We ran r²SCAN on Ta<sub>4</sub>Nb<sub>7</sub> [P-1, triclinic] and found that its ρ × λ (worst axis) is 6.24 ×10⁻¹⁶ Ω m². We ran r²SCAN on Sc<sub>4</sub>MgNi<sub>5</sub> [P4/mmm, tetragonal] and found that its L* (CIELAB colour) is 68, its CIELAB a* (+ red, − green) is 8, its CIELAB b* (+ yellow, − blue) is 0.00 and its chroma C* is 8. We ran r²SCAN on MgHf<sub>2</sub>Ir<sub>2</sub> [P4/mbm, tetragonal] and found that its volume per atom is 18.6 A^3/atom. We ran r²SCAN on Nb3WCr8 [P3m1] and found that its ρ × λ (worst axis) is 27.0 ×10⁻¹⁶ Ω m². When Sc<sub>8</sub>CSe<sub>4</sub>S<sub>3</sub> [R-3m, rhombohedral] is calculated with r²SCAN, the real part ε<sub>1</sub> of the complex permittivity for 633 nm light is -0.97 and the imaginary part of the relative permittivity at 633 nm is 5.4. We ran r²SCAN on BaSr<sub>2</sub>Al<sub>4</sub> [Immm, orthorhombic] and found that its absorptive part of the interband relative permittivity at 0.5 eV is 29, its absorptive part of the interband relative permittivity at 0.75 eV is 21, its absorptive part of the interband relative permittivity at 1 eV is 22, its absorptive part of the interband relative permittivity at 1.25 eV is 22, its absorptive part of the interband relative permittivity at 1.5 eV is 20 and its absorptive part of the interband relative permittivity at 2 eV is 9.0. When NaCl-type ThGe is calculated with r²SCAN, the unscreened free-electron (Drude) plasma energy is 1.70 eV, the energy of the lowest plasmon mode is 11.40 eV, the solar-weighted absorptance of an optically thick sample is 52 %, the daylight transmittance of a 10 nm film is 33 % and the interband ε<sub>2</sub> averaged over 800–2500 nm is 27. We ran r²SCAN on ordered MgGa<sub>0.5</sub>Al<sub>0.5</sub> [C2/m, monoclinic] and found that its absorption cross section per unit volume of a small sphere in water from 400 to 700 nm is 6.0 μm²/μm³ and its absorption cross section per unit volume of a small sphere in water from 700 to 1350 nm is 2.6 μm²/μm³. We ran r2SCAN+U+rVV10 on Mn<sub>3</sub>VCl<sub>8</sub> [R-3m, rhombohedral] and found that its mean atoms-in-molecules (AIM) charge on Mn is 1.45 e, its mean atoms-in-molecules (AIM) charge on V is 1.45 e and its mean atoms-in-molecules (AIM) charge on Cl is -0.72 e. We ran r²SCAN on HfZrO [P21/c] and found that its hafnium 5d density of states at the Fermi energy per eV per hafnium atom is 0.36, its zirconium 4d density of states at the Fermi energy per eV per zirconium atom is 0.39 and its oxygen 2p density of states at the Fermi energy per eV per oxygen atom is 0.038. When Mo<sub>2</sub>MnFe<sub>5</sub>B<sub>2</sub> [P4/mbm, tetragonal] is calculated with r²SCAN, the E<sub>f</sub> is -0.03 eV atom⁻¹. We ran r²SCAN on La<sub>2</sub>ZnIn<sub>3</sub> [Pmm2, orthorhombic] and found that its V<sub>zz</sub>(Zn) is 4.54 ×10²¹ V/m², its Zn-site field-gradient asymmetry parameter is 0.11, its magnitude of C<sub>Q</sub>(Zn) is 13.4 MHz and its highest Zn NQR frequency is 4.01 MHz. We ran r²SCAN on LaMn<sub>4</sub>Al<sub>8</sub> [I4/mmm, tetragonal] and found that its single-crystal elastic constant C11 is 223 GPa, its single-crystal elastic constant C12 is 22.6 GPa, its single-crystal elastic constant C13 is 32.5 GPa, its single-crystal elastic constant C33 is 178 GPa, its single-crystal elastic constant C44 is 69.3 GPa and its single-crystal elastic constant C66 is 56.4 GPa. When Fe<sub>2</sub>PdPt [Cmmm, orthorhombic] is calculated with r²SCAN, the density of states at the Fermi level with spin-orbit coupling is 0.60 per eV per atom. We ran r2SCAN+rVV10 on MnPa<sub>2</sub>S<sub>6</sub> [Pnnm, orthorhombic] and found that its per-atom electron population of the occupied Mn(3d) states is 5.3, its DOS-weighted average of E − E<sub>VBM</sub> over occupied Mn 3d states is -2.81 eV, its per-atom electron population of the occupied Pa(6d) states is 2.7, its per-atom electron population of the occupied Pa(5f) states is 1.7, its DOS-weighted average of E − E<sub>VBM</sub> over occupied Pa 5f states is -1.86 eV and its per-atom electron population of the occupied S(3p) states is 4.4. When MgRu<sub>2</sub>Al<sub>2</sub> [P4/mbm, tetragonal] is calculated with r²SCAN, the unscreened free-electron (Drude) plasma energy is 2.57 eV, the lowest bare plasma energy over all polarisations is 2.20 eV, the energy of the lowest plasmon mode is 19.03 eV, the plasmonic figure of merit −ε′/ε″ at 633 nm is 0.05, the solar-weighted absorptance of an optically thick sample is 48 % and the daylight transmittance of a 10 nm film is 36 %. We ran r2SCAN+rVV10 on MgHgTe2 [R3m] and found that its effective hole mass parallel to the ab plane is 0.40 m_e and its c-axis hole mass m<sub>h</sub>,c is 2.3 m_e. We ran r²SCAN on Hf<sub>4</sub>Cu<sub>2</sub>S [C2/m, monoclinic] and found that its N(E<sub>F</sub>) is 0.64 per eV per atom. When SrAl<sub>3</sub> [Pmmn, orthorhombic] is calculated with r²SCAN, the ρ × λ (worst axis) is 75.2 ×10⁻¹⁶ Ω m². When RbSm2Ag3Se5 [Cmcm] is calculated with r2SCAN+rVV10, the Ag–Se nearest-neighbor distance is 2.62 Å, the Sm–Se nearest-neighbor distance is 2.89 Å and the Rb–Se nearest-neighbor distance is 3.45 Å. When BaY<sub>2</sub>TiN<sub>4</sub> [Cmcm, orthorhombic] is calculated with r²SCAN, the energy above hull (E<sub>hull</sub>) is 58 meV per atom, the cohesive energy E<sub>c</sub> is 5.95 eV atom⁻¹ and the volumetric mass density is 5.45 g/cm^3. When MnCoRh<sub>2</sub> [P4/mmm, tetragonal] is calculated with r²SCAN, the manganese 3d density of states at the Fermi energy per eV per manganese atom is 0.32, the cobalt 3d density of states at the Fermi energy per eV per cobalt atom is 0.75 and the rhodium 4d density of states at the Fermi energy per eV per rhodium atom is 0.57. When K<sub>3</sub>TbDy<sub>2</sub>O<sub>6</sub> [C2/m, monoclinic] is calculated with r²SCAN (remark: 4f levels left out), the calculated E<sub>g</sub> is 4.46 eV. When (NH<sub>4</sub>)<sub>2</sub>PdBr<sub>6</sub> [Fm-3m, cubic] is calculated with HSE06, the calculated E<sub>g</sub> is 1.18 eV. When Rh<sub>2</sub>PtGe [Cmcm, orthorhombic] is calculated with r²SCAN, the mean atoms-in-molecules (AIM) charge on Rh is -0.11 e, the mean atoms-in-molecules (AIM) charge on Pt is -0.37 e and the mean atoms-in-molecules (AIM) charge on Ge is 0.60 e. We ran r²SCAN on La4Ge3 [I-43d] and found that its single-crystal elastic constant C11 is 102 GPa, its single-crystal elastic constant C12 is 26.7 GPa and its single-crystal elastic constant C44 is 26.3 GPa. We ran r²SCAN on Hf<sub>2</sub>RhGa<sub>2</sub> [P4/mbm, tetragonal] and found that its density of states at the Fermi level with spin-orbit coupling is 0.43 per eV per atom. We ran r2SCAN+U on ZnNiF<sub>4</sub> [C2/c, monoclinic] and found that its V<sub>zz</sub>(Zn) is -3.95 ×10²¹ V/m², its Zn-site field-gradient asymmetry parameter is 0.53, its magnitude of C<sub>Q</sub>(Zn) is 11.6 MHz, its highest Zn NQR frequency is 3.33 MHz, its V<sub>zz</sub>(Ni) is -0.69 ×10²¹ V/m² and its Ni-site field-gradient asymmetry parameter is 0.77. When NiPtSn<sub>2</sub> [P-3m1, trigonal] is calculated with r²SCAN, the G is 52.9 GPa, the Young's modulus (Y) is 140 GPa, the lateral contraction ratio ν is 0.33, the volumetric mass density is 11 g/cm^3, the B is 133 GPa and the universal anisotropy factor A<sub>U</sub> is 1.1. We ran r²SCAN on LaRhGe [P2<sub>1</sub>/c, monoclinic] and found that its G is 24.1 GPa, its Young's modulus (Y) is 65.7 GPa, its lateral contraction ratio ν is 0.36, its volumetric mass density is 7.95 g/cm^3, its B is 79.6 GPa and its universal anisotropy factor A<sub>U</sub> is 1.2. We ran r2SCAN+rVV10 on Fr<sub>2</sub>TlYBr<sub>6</sub> [Fm-3m, cubic] and found that its m<sub>e</sub>* is 0.82 m_e. We ran r²SCAN on MgPd<sub>2</sub>Ag<sub>6</sub> [C2/m, monoclinic] and found that its interband ε<sub>2</sub> averaged over 800–2500 nm is 20.